Substitutional iridium on the manganese site (IrMn) in MnCo2Ge in #225 (dopant: Ir, 12.5%) was studied in DFT-PBEsol, where its net μ_spin per cell equals 38.01 Bohr magnetons and its maximum site-projected spin moment equals 3.007 Bohr magnetons.

Within DFT-PBEsol, substitutional bismuth on the tellurium site (BiTe) in SrLaAgS2Te in #63 (dopant: Bi, 25%) (remark: doubtful: the k-mesh, or the interpolation on it, may be too coarse) is found to have a net μ_spin per cell of 0.189 Bohr magnetons and a maximum site-projected spin moment of 0.047 Bohr magnetons.

Substitutional nitrogen on the oxygen site (NO) (site 2 of 2) in a sheet of Co2TeO3Cl2 (1 of 12 replaced) was studied in DFT (r2SCAN), where its net μ_spin per cell equals 23 Bohr magnetons and its maximum site-projected spin moment equals 2.623 Bohr magnetons.

A neutral hydrogen interstitial defect (H_i) in CdZn5S6 in #146 (24-atom simulation cell) was studied in DFT (LDA), where its net μ_spin per cell equals 0.995 Bohr magnetons and its maximum site-projected spin moment equals 0.315 Bohr magnetons.

I substituting for Te (site 1 of 3) in WMoSTe3 in Cm (1 in 12) was studied in r2SCAN+rVV10 (remark: doubtful), where its net μ_spin per cell equals 1 Bohr magnetons and its maximum site-projected spin moment equals 0.628 Bohr magnetons.

Substitutional lead on the aluminum site (PbAl) (site 1 of 2) in CaAl2O4 in #11 (1 of 8 replaced) was studied in DFT (r2SCAN), where its net μ_spin per cell equals 1 Bohr magnetons and its maximum site-projected spin moment equals 0.215 Bohr magnetons.

Substitutional tantalum on the aluminum site (TaAl) (13-fold site) in Fe3Al2Si3 in #2 (1 of 8 replaced) was studied in DFT (r2SCAN) (remark: doubtful), where its net μ_spin per cell equals 2 Bohr magnetons and its maximum site-projected spin moment equals 1.048 Bohr magnetons.

Fe substituting for Al (next to 6 Al and 6 Nb) in Nb3Al5 in P4/mmm (1 in 20) was studied in MS-PBEl (remark: doubtful), where its net μ_spin per cell equals 2.125 Bohr magnetons.